First-principles data

1. cubic Rb2Pd in Fm-3m, #225: r2SCAN+rVV10 volume 42.5 Å³ per atom
2. tetragonal Li2Ba3Au4 in I4/mmm, #139: r2SCAN, from the optical spectrum plasma frequency of the conduction electrons 3.59 eV
3. langasite-type Ba3Ga2Ge4O14: r2SCAN, of the electrons alone, at long wavelengths refractive index n 1.847, Δn 0.004
4. hexagonal Nd3AgSiSe7 in P6_3, #173: r2SCAN+rVV10 heat of formation -1.58 eV/atom
5. cubic TbCd in Pm-3m, #221: DFT-r2SCAN density ρ 8.62 g/cm^3, E_hull (compound itself excluded from the hull) -56 meV/atom, density of states at the Fermi level 1.05 per eV per atom
6. monoclinic Hg2SbF7 in C2/m, #12: r2SCAN+D4 volume 18.2 Å³ per atom
7. orthorhombic BiSeCl in Pnma, #62: r2SCAN+rVV10 volume 26.6 Å³ per atom
8. orthorhombic AsTe2O6F in Pmn2_1, #31: r2SCAN+D4 total magnetic moment per atom 0.00 Bohr magnetons per atom
9. orthorhombic YCu5Al7 in Imm2, #44: DFT-r2SCAN total magnetic moment per atom 0.00 Bohr magnetons per atom
10. orthorhombic SrAuCd in Pnma, #62: DFT-r2SCAN volume 26.1 Å³ per atom
11. cubic LiPdAl2 in Fm-3m, #225: DFT-r2SCAN phonon-limited resistivity at 300 K along the most conductive direction (r2SCAN) 5.79 μΩ cm, resistivity anisotropy ρ_max/ρ_min (r2SCAN) 1, ρph(77 K) from Ziman's formula with r2SCAN 0.69 μΩ cm, temperature coefficient of the phonon-limited resistivity at 300 K in r2SCAN 0.39 % per K, τ_Drude(300 K) 16.0 fs, unscreened plasma frequency ωp from the r²SCAN functional 7.27 eV
12. rhombohedral Ac2Cu in R-3m, #166: DFT-PBE heat of formation -0.07 eV/atom